Simulation summary

Formula; Space group; System; Functional; Result
Cu4Ni; C2/m; -; DFT-PBE; "a 8.432 Å; b 2.545 Å; lattice parameter c 6.233 Å; crystal density 8.931 g/cm³; nearest-neighbor distance averaged over all atoms 2.524 Å; β angle of the conventional unit cell 119.5 deg"
HfTiO4; Pc; (010) surface, 14.8 Å film; DFT-PBEsol; surface energy 1.52 J/m2